amorphous SiO$_2$ surface with an OH density of 4.1 nm⁻², reaction O-H* + Ru(dmpd)2 → O-Ru(dmpd)* + Hdmpd (Ru(dmpd)2 = bis(2,4-dimethylpentadienyl)ruthenium) at a full inhibitor layer of bis(dimethylamino)dimethylsilane (bound by SiMe2(NMe2)2 + H* → SiC4H12N* + C2H7N; 2.1 per nm²), supercell area 1.45 nm², p$_{gas}$ = 10 Pa by transition-state theory on r2SCAN+rVV10 (remark: not checked against measurements; from a constrained structure, not a true saddle; one patch of a glass that a learned potential made; the slab has a lower form; with estimated vibrations) => Arrhenius activation energy of the reaction from the adsorbed state at 250 °C 1.78 eV, log10 A (s⁻¹), reaction from the adsorbed state, 250 °C 13.5, log10 of the rate constant from the adsorbed state in s⁻¹ at 250 °C -3.6, log10 k$_r$ (reverse reaction, k$_r$ in s⁻¹) at 250 °C 9.5, log10 of the reaction probability at 250 °C -15.3